Simulation summary

interstitial H in amorphous InGaZnO4 (cooled at 270 K/ps), mean over sites | DD-PBE0 (remark: a learned potential made the glass; not checked against measurements; in r2SCAN it would probably ionise first at some sites) | minimum one-step diffusion barrier for H hopping between metal neighbors in the -1 charge state 0.85 eV